Task: estimate the r²SCAN result for an O atom (bonded to 3 In and 1 Zn; 2.87 Å from the defect) at an O vacancy holding two H (charge +2; as one H on metal and a hydroxyl; the missing O was bonded to 2 In and 2 Zn; nearest metals Zn at 1.8 Å, In at 2.1 Å, In at 2.4 Å, Zn at 3.0 Å and Ga at 3.4 Å) in amorphous In-Ga-Zn oxide (In:Ga:Zn = 1:1:2) (remark: not checked against measurements; a learned potential made the glass; without the cell's charged background, about 0.2 eV higher per unit of positive charge; with the core hole its sign may differ).
Answer: initial-state O 1s binding-energy shift (relative to its element's mean in the defect-free film) 0.57 eV and initial-state O 1s binding-energy shift (relative to the same atom without the defect) 0.31 eV

Q: What does r²SCAN give for an O atom (bonded to 1 In, 1 Ga and 2 Zn; 2.66 Å from the defect) at an O vacancy holding two H (charge 0; as two H on metals; the missing O was bonded to 1 Ga and 3 Zn; nearest metals Ga at 1.9 Å, Zn at 2.0 Å, Zn at 2.0 Å, Zn at 2.3 Å and Ga at 3.4 Å) in amorphous oxide with a metal composition of In:Ga:Zn = 1:3:6 (remark: not checked against measurements; a learned potential made the glass; with the core hole its sign may differ)?
A: The initial-state O 1s binding-energy shift (relative to its element's mean in the defect-free film) is 0.58 eV and the initial-state O 1s binding-energy shift (relative to the same atom without the defect) is 0.08 eV.

Task: estimate the r²SCAN result for an O atom (bonded to 2 Ga and 2 Zn; 2.61 Å from the defect) at interstitial H (charge +1; as a hydroxyl; nearest metals Ga at 2.3 Å, In at 2.5 Å, Ga at 2.5 Å, Zn at 2.6 Å and Ga at 2.7 Å) in amorphous InGaZnO4 quenched at 270 K/ps (remark: not checked against measurements; a learned potential made the glass; without the cell's charged background, about 0.2 eV higher per unit of positive charge; with the core hole its sign may differ).
Answer: initial-state O 1s binding-energy shift (relative to its element's mean in the defect-free film) 0.95 eV and initial-state O 1s binding-energy shift (relative to the same atom without the defect) 0.14 eV

Q: What does r²SCAN give for an O atom (bonded to 3 In and 1 Zn; 3.15 Å from the defect) at an O vacancy holding one H (charge -1; as H on metal; the missing O was bonded to 3 In and 1 Zn; nearest metals In at 2.0 Å, In at 2.1 Å, Zn at 2.3 Å, In at 2.5 Å and Zn at 3.3 Å) in amorphous oxide with a metal composition of In:Ga:Zn = 2:1:1 (remark: not checked against measurements; a learned potential made the glass; it may ionize in a larger cell; metals trap two of the electrons, and in HSE06 such forms are almost never as stable as charge +1; includes a lasting rearrangement of the glass; without the cell's charged background, about 0.2 eV higher per unit of positive charge; with the core hole its sign may differ)?
A: The initial-state O 1s binding-energy shift (relative to its element's mean in the defect-free film) is -0.11 eV and the initial-state O 1s binding-energy shift (relative to the same atom without the defect) is -0.02 eV.

Q: What does r²SCAN give for an O atom (bonded to 2 In and 1 Ga; to 3 In and 1 Ga without the defect; 2.89 Å from the defect) at interstitial H (charge +1; as a hydroxyl; nearest metals In at 2.6 Å, In at 2.7 Å, Ga at 2.9 Å, In at 3.0 Å and Ga at 3.1 Å) in amorphous oxide with a metal composition of In:Ga:Zn = 3:1:2 (remark: not checked against measurements; a learned potential made the glass; without the cell's charged background, about 0.2 eV higher per unit of positive charge; with the core hole its sign may differ)?
A: The initial-state O 1s binding-energy shift (relative to its element's mean in the defect-free film) is -0.01 eV and the initial-state O 1s binding-energy shift (relative to the same atom without the defect) is 0.14 eV.

Task: estimate the r²SCAN result for an O atom (bonded to 3 In; 2.81 Å from the defect) at interstitial H (charge -1; as H on metal; nearest metals In at 1.8 Å, In at 2.0 Å, In at 2.4 Å, In at 3.2 Å and In at 3.6 Å) in amorphous In-Ga-Zn oxide (In:Ga:Zn = 4:1:1) (remark: not checked against measurements; a learned potential made the glass; the structure isn't a minimum in HSE06; usually not the lowest form at this charge; includes a lasting rearrangement of the glass; without the cell's charged background, about 0.2 eV higher per unit of positive charge; with the core hole its sign may differ).
Answer: initial-state O 1s binding-energy shift (relative to its element's mean in the defect-free film) -0.58 eV and initial-state O 1s binding-energy shift (relative to the same atom without the defect) -0.12 eV

Q: What does r²SCAN give for an O atom (bonded to 2 Ga and 1 Zn; 3.10 Å from the defect) at an O vacancy holding one H (charge -1; as H on metal; the missing O was bonded to 1 Ga and 2 Zn; nearest metals Zn at 1.8 Å, Zn at 2.1 Å, Zn at 2.7 Å, Zn at 2.7 Å and Ga at 2.9 Å) in a-Ga-Zn-O (cation ratio Ga:Zn = 1:5) (remark: not checked against measurements; a learned potential made the glass; metals trap two of the electrons, and in HSE06 such forms are almost never as stable as charge +1; without the cell's charged background, about 0.2 eV higher per unit of positive charge; with the core hole its sign may differ)?
A: The initial-state O 1s binding-energy shift (relative to its element's mean in the defect-free film) is -0.04 eV and the initial-state O 1s binding-energy shift (relative to the same atom without the defect) is -0.24 eV.

Task: estimate the r²SCAN result for an O atom (bonded to 3 In and 1 Zn; 2.42 Å from the defect) at an O vacancy (charge +2; the missing O was bonded to 2 In and 2 Zn; nearest metals In at 2.2 Å, Zn at 2.3 Å, Zn at 2.4 Å, In at 2.5 Å and In at 3.4 Å) in amorphous In-Ga-Zn oxide (In:Ga:Zn = 4:2:3) (remark: not checked against measurements; a learned potential made the glass; without the cell's charged background, about 0.2 eV higher per unit of positive charge; with the core hole its sign may differ).
Answer: initial-state O 1s binding-energy shift (relative to its element's mean in the defect-free film) 0.27 eV and initial-state O 1s binding-energy shift (relative to the same atom without the defect) 0.51 eV

Task: estimate the r²SCAN result for an O atom (bonded to 4 In; 3.28 Å from the defect) at an O vacancy holding two H (charge +2; as one H on metal and a hydroxyl; the missing O was bonded to 4 In; nearest metals In at 2.0 Å, In at 2.3 Å, In at 2.4 Å, In at 3.0 Å and In at 3.7 Å) in a-In2O3 (remark: not checked against measurements; a learned potential made the glass; without the cell's charged background, about 0.2 eV higher per unit of positive charge; with the core hole its sign may differ).
Answer: initial-state O 1s binding-energy shift (relative to its element's mean in the defect-free film) 0.08 eV and initial-state O 1s binding-energy shift (relative to the same atom without the defect) -0.06 eV

Task: estimate the r²SCAN result for an O atom (bonded to 4 In; 3.26 Å from the defect) at an O vacancy (charge +2; the missing O was bonded to 2 In, 1 Ga and 1 Zn; nearest metals Zn at 1.9 Å, In at 2.3 Å, In at 2.5 Å, Ga at 2.5 Å and Ga at 3.6 Å) in amorphous In-Ga-Zn oxide (In:Ga:Zn = 10:1:1) (remark: not checked against measurements; a learned potential made the glass; without the cell's charged background, about 0.2 eV higher per unit of positive charge; with the core hole its sign may differ).
Answer: initial-state O 1s binding-energy shift (relative to its element's mean in the defect-free film) 0.68 eV and initial-state O 1s binding-energy shift (relative to the same atom without the defect) 0.24 eV

Task: estimate the r²SCAN result for an O atom (bonded to 4 In; 3.03 Å from the defect) at interstitial H (charge -1; as a hydroxyl; nearest metals Ga at 2.4 Å, Ga at 2.6 Å, Zn at 2.6 Å, In at 2.7 Å and In at 2.8 Å) in amorphous In-Ga-Zn oxide (In:Ga:Zn = 5:1:3) (remark: not checked against measurements; a learned potential made the glass; it may ionize in a larger cell; metals trap two of the electrons, and in HSE06 such forms are almost never as stable as charge +1; includes a lasting rearrangement of the glass; without the cell's charged background, about 0.2 eV higher per unit of positive charge; with the core hole its sign may differ).
Answer: initial-state O 1s binding-energy shift (relative to its element's mean in the defect-free film) -0.31 eV and initial-state O 1s binding-energy shift (relative to the same atom without the defect) 0.08 eV

Task: estimate the r²SCAN result for an O atom (bonded to 1 Ga and 2 Zn; 3.30 Å from the defect) at an O vacancy (charge 0; the missing O was bonded to 2 In and 2 Zn; nearest metals In at 1.8 Å, In at 2.2 Å, Zn at 2.4 Å, Zn at 3.0 Å and Zn at 3.4 Å) in amorphous In-Ga-Zn oxide (In:Ga:Zn = 1:1:4) (remark: not checked against measurements; a learned potential made the glass; it may ionize in a larger cell; with the core hole its sign may differ).
Answer: initial-state O 1s binding-energy shift (relative to its element's mean in the defect-free film) -0.13 eV and initial-state O 1s binding-energy shift (relative to the same atom without the defect) -0.01 eV